crystal  symmetry  case  theory  remark  result  measured
InAlO2  Ima2  -  r²SCAN+rVV10  -  volume 14.0 Å³ per atom  -
SbSiTe3  R-3  -  r²SCAN+D3  -  formation energy -0.14 eV per atom  -
Ca5CuO6  C2/m  -  HSE06, on the structure from r²SCAN+U  -  electronic permittivity 3.70  -
3R-copper indium oxide  -  -  HSE06 hybrid DFT  -  lattice thermal conductivity along a at 300 K by the Boltzmann equation in HSE06 26.80 W/(m K); lattice thermal conductivity along b at 300 K by the Boltzmann equation in HSE06 26.80 W/(m K); lattice thermal conductivity along c at 300 K by the Boltzmann equation in HSE06 41.89 W/(m K); free path beyond which half of the heat is carried at 300 K by the Boltzmann equation in HSE06 182.3 nm; mean lattice thermal conductivity with one isotope of each element at 300 K by the Boltzmann equation in HSE06 32.52 W/(m K); share of the heat-carrying phonons' scattering that is by four-phonon collisions at 300 K by the Boltzmann equation in HSE06 7.8 %  -
double perovskite Ba2ErSbO6  -  -  HSE06 hybrid DFT  4f levels left out  calculated band gap 5.67 eV  -
stannite-type CuZn2InS4  -  temperature: 300, mass of: Zn, mass: 200.6  Boltzmann equation in the hybrid HSE06, with Zn's mass set to 200.6  -  mean lattice thermal conductivity at 300 K by the Boltzmann equation in HSE06, with one element's mass changed 11.31 W/(m K); lattice thermal conductivity in its best direction at 300 K by the Boltzmann equation in HSE06, with one element's mass changed 11.49 W/(m K); lattice thermal conductivity in its worst direction at 300 K by the Boltzmann equation in HSE06, with one element's mass changed 10.93 W/(m K); ratio of the best direction's lattice thermal conductivity to the worst's at 300 K by the Boltzmann equation in HSE06, with one element's mass changed 1.05; mean lattice thermal conductivity with one isotope of each element at 300 K by the Boltzmann equation in HSE06, with one element's mass changed 11.88 W/(m K); mean width of the phonons, as a share of their frequency, at 300 K by the Boltzmann equation in HSE06, with one element's mass changed 1.50 %  -
ThAsSe  P4/nmm  -  r2SCAN meta-GGA  -  bulk modulus 91 GPa  -
AgAl3As2Te2  C2  -  r²SCAN+rVV10  -  net magnetic moment 0.00 μB per atom  -
CuHgInTe3  C2221  -  r2SCAN meta-GGA  -  density 6.60 g/cm³; energy above competing phases 2 meV/atom; cohesive energy 2.57 eV/atom  -
Sc5GaS4  I4/m  -  r2SCAN meta-GGA  -  spin polarisation of the current, negative for the minority spin 0.00 %; lowest plasma frequency of any direction 3.57 eV; highest plasma frequency of any direction 4.25 eV; resistivity times mean free path 19.2 10⁻¹⁶ Ω m²; resistivity times mean free path, along the best axis 15.7 10⁻¹⁶ Ω m²; resistivity times mean free path, along the worst axis 21.6 10⁻¹⁶ Ω m²  -
Hf2N2S  Immm  -  r2SCAN meta-GGA  -  density 8.36 g/cm³; energy above competing phases 44 meV/atom; cohesive energy 7.00 eV/atom  -
AuInS2  P63/mmc  -  r2SCAN meta-GGA  -  calculated band gap 1.26 eV  -
tetragonal calcium tungstate  -  temperature: 300  HSE06 hybrid DFT  -  lattice thermal conductivity along c at 300 K by the Boltzmann equation in HSE06 2.30 W/(m K)  thermal conductivity = 4.6 W/(m K) (single crystal)
TaMoC  C2/m  (201) surface  r2SCAN meta-GGA  -  surface energy 2.98 J/m²  -
Ag2CdSiTeS3  Cm  -  Boltzmann equation in r²SCAN  -  share of the lattice thermal conductivity that is tunnelling between modes at 300 K by the Boltzmann equation in r2SCAN 17.44 %; ratio of the best direction's lattice thermal conductivity to the worst's at 300 K by the Boltzmann equation in r2SCAN 1.24; lattice thermal conductivity in its worst direction at 300 K by the Boltzmann equation in r2SCAN 0.54 W/(m K); mean width of the phonons, as a share of their frequency, at 300 K by the Boltzmann equation in r2SCAN 5.85 %; mean lattice thermal conductivity at 300 K by the Boltzmann equation in r2SCAN 0.60 W/(m K)  -
ScAlCO  P63mc  -  r²SCAN, without spin-orbit coupling, at 300 K  -  density-of-states mass of the electrons 1.98 mₑ; density-of-states mass of the holes 1.85 mₑ  -
Ag2SiO3  Cmc21  -  r2SCAN meta-GGA  -  calculated band gap 0.94 eV  -
Cs2Se3  Cmc21  -  r²SCANh  -  net magnetic moment 0.00 μB per atom  -
SrBe3O4  P-62c  -  r²SCANh  -  calculated band gap 5.48 eV  -
MnSn2O6  Pbcn  (311) surface  r2SCAN meta-GGA  -  surface energy 1.46 J/m²  -
In2SbP  I-42d  -  HSE06 hybrid DFT  -  calculated least direct gap 0.70 eV; density 5.30 g/cm³; energy above competing phases 27 meV/atom  -
Bi2MgSnO6  R3  gap: G0W0, wavelength: 248, period: 100, width: 30, height: 150  Meep, on r²SCAN with the gap of G₀W₀@r²SCAN  -  wire-grid extinction ratio at 248 nm 9.5 dB; wire-grid transmittance at 248 nm 66 %  -
La2GeP  Cmcm  -  r2SCAN meta-GGA  -  volume 27.8 Å³ per atom  -
BaZnCl4  Pbcn  (021) slab  r²SCAN+rVV10  -  surface energy 0.36 J/m²  -